amorphous sp² network of BN, one HF molecule; PBE0-D3(BJ) on r2SCAN+rVV10 geometries (remark: not checked against measurements; the glass is a bond-switching model; for the intact gas, which may also react with the glass; may be too low, as a cell with no path isn't counted; in some cells the gas reacts beyond the saddle); barrier to permeation (highest point of the easiest path through the glass, relative to the free gas, median over 2 cells): 1.29 eV; barrier to diffusion (highest point of the easiest path through the glass, relative to the lowest site, median over 2 cells): 1.75 eV
borophosphosilicate glass with a 3:2:14 molar ratio of boron to phosphorus to silicon (model composition Si28B6P4O75), one CH4 molecule, one cell's bottleneck, 4 Si/1 B/2 P/7 O ring, center 1.94 Å from nearest pristine-glass atom, min. contact 2.14 Å (H–O); PBE0-D3(BJ) on r2SCAN+rVV10 geometries (remark: not checked against measurements; the glass is a bond-switching model); barrier to permeation (highest point of the easiest path through the glass, relative to the free gas): 2.10 eV; barrier to diffusion (highest point of the easiest path through the glass, relative to the lowest site): 2.40 eV
amorphous organosilicate dielectric (SiCOH) averaging 0.67 methyl groups per silicon atom (simulated as Si27C18O45H54), one Cl2 molecule, one amorphous cell, at the diffusion path's bottleneck, nearest atom 1.96 Å from its center in the gas-free matrix, minimum penetrant–matrix distance Cl–H 2.62 Å; rev-vdW-DF2 on r2SCAN+rVV10 geometries (remark: not checked against measurements; the glass is a bond-switching model; for the intact gas, which may also react with the glass; a lower path may be missing); barrier to permeation (highest point of the easiest path through the glass, relative to the free gas): 0.24 eV; barrier to diffusion (highest point of the easiest path through the glass, relative to the lowest site): 0.66 eV
hydrogenated amorphous silicon nitride (SiN:H) with 20% H (modelled as Si44N62H26), one NH3 molecule, at one cell's bottleneck, in a ring of 6 Si and 6 N atoms, centred 0.63 Å from the nearest atom of the undisturbed glass, closest contact H to N 1.76 Å; PBE0-D3(BJ) on r2SCAN+rVV10 geometries (remark: not checked against measurements; the glass is a bond-switching model; for the intact gas, which may also react with the glass); barrier to permeation (highest point of the easiest path through the glass, relative to the free gas): 1.38 eV; barrier to diffusion (highest point of the easiest path through the glass, relative to the lowest site): 2.21 eV
amorphous GeS2, one Ar atom, at one cell's bottleneck, centred 2.48 Å from the nearest atom of the undisturbed glass, closest contact Ar to S 3.02 Å; r2SCAN+rVV10 (remark: not checked against measurements; a learned potential made the glass; the top is approximate, as no saddle converged); barrier to permeation (highest point of the easiest path through the glass, relative to the free gas): 0.70 eV; barrier to diffusion (highest point of the easiest path through the glass, relative to the lowest site): 0.88 eV; zero-point correction to the barrier to permeation: 0.02 eV
amorphous Si4O5N2 network, one CO2 molecule, at the bottleneck of one cell, ring of 7 Si, 3 N and 4 O atoms, centered 2.2 Å from the nearest atom of the unperturbed glass, shortest contact O–O 2.42 Å; r2SCAN on r2SCAN+rVV10 geometries (remark: not checked against measurements; a learned potential made the glass; for the intact gas, which may also react with the glass); barrier to permeation (highest point of the easiest path through the glass, relative to the free gas): 2.94 eV; barrier to diffusion (highest point of the easiest path through the glass, relative to the lowest site): 3.02 eV
H-containing amorphous SiOCN (11 at.% H, simulated as Si40O40N18C10H14), one NH3 molecule, one simulation cell's bottleneck, Si10N3O7 ring, centered 2.12 Å from the closest atom of the pristine glass, closest contact H···H = 1.96 Å; rev-vdW-DF2 on r2SCAN+rVV10 geometries (remark: not checked against measurements; the glass is a bond-switching model); barrier to permeation (highest point of the easiest path through the glass, relative to the free gas): -0.12 eV; barrier to diffusion (highest point of the easiest path through the glass, relative to the lowest site): 0.52 eV
SiO2 (amorphous, low density), one CO2 molecule, at the bottleneck of one simulation cell, in a ring of 9 Si and 9 O, centered 2.81 Å from the nearest atom of the unperturbed glass, shortest O–O contact 2.72 Å; r2SCAN on r2SCAN+rVV10 geometries (remark: not checked against measurements; the glass is a bond-switching model); barrier to permeation (highest point of the easiest path through the glass, relative to the free gas): -0.01 eV; barrier to diffusion (highest point of the easiest path through the glass, relative to the lowest site): 0.22 eV
a-SiC:H (42 at.% H, Si40C44H60), one CO molecule, at the limiting constriction of one model cell, a ring with 10 Si and 10 C, centered 1.61 Å from the closest atom of the gas-free glass, tightest contact C–H at 1.85 Å; r2SCAN on r2SCAN+rVV10 geometries (remark: not checked against measurements; the glass is a bond-switching model; for the intact gas, which may also react with the glass); barrier to permeation (highest point of the easiest path through the glass, relative to the free gas): 2.00 eV; barrier to diffusion (highest point of the easiest path through the glass, relative to the lowest site): 2.10 eV
fluorine-doped silicate glass (SiOF) with 7 at% F (Si36F8O68 supercell), one Kr atom, diffusion bottleneck in one simulation cell, ring of 11 Si + 11 O, center 1.65 Å from the nearest unperturbed host atom, closest contact d(Kr–F) = 2.71 Å; r2SCAN on r2SCAN+rVV10 geometries (remark: not checked against measurements; the glass is a bond-switching model); barrier to permeation (highest point of the easiest path through the glass, relative to the free gas): 1.62 eV; barrier to diffusion (highest point of the easiest path through the glass, relative to the lowest site): 1.67 eV
amorphous hydrogenated silicon carbonitride (a-SiCN:H) containing 39 at.% hydrogen (Si36N22C28H54 model), one HF molecule, one amorphous cell, at the diffusion path's bottleneck, nearest atom 1.35 Å from its center in the gas-free matrix, minimum penetrant–matrix distance H–N 1.97 Å; rev-vdW-DF2 on r2SCAN+rVV10 geometries (remark: not checked against measurements; the glass is a bond-switching model; for the intact gas, which may also react with the glass; what the saddle joins is unconfirmed; the barrier is only a lower bound for its path; a lower path may be missing); barrier to permeation (highest point of the easiest path through the glass, relative to the free gas): 0.58 eV; barrier to diffusion (highest point of the easiest path through the glass, relative to the lowest site): 1.41 eV
phosphosilicate glass with one P to eight Si (modelled as Si32P4O74), one HCl molecule, at one cell's bottleneck, in a ring of 8 Si and 8 O atoms, centred 2.17 Å from the nearest atom of the undisturbed glass, closest contact H to O 2.29 Å; r2SCAN+rVV10 (remark: not checked against measurements; the glass is a bond-switching model; for the intact gas, which may also react with the glass); barrier to permeation (highest point of the easiest path through the glass, relative to the free gas): 1.08 eV; barrier to diffusion (highest point of the easiest path through the glass, relative to the lowest site): 1.56 eV; zero-point correction to the barrier to permeation: 0.06 eV